Computed values

Q: What does HSE06 give for V2Al (space group I4/mcm)?
A: The computed band gap Eg is 0.00 eV.

Task: estimate the HSE06 result for MgMoN2 (space group P63/mmc).
Answer: computed band gap Eg 1.23 eV

Task: estimate the PBEsol result for TiMo2CrN4 (space group P3m1, #156).
Answer: computed band gap Eg 0.00 eV

Q: What does HSE06 give for La2Au3AlSn4 (space group P-4m2, #115)?
A: The computed band gap Eg is 0.00 eV.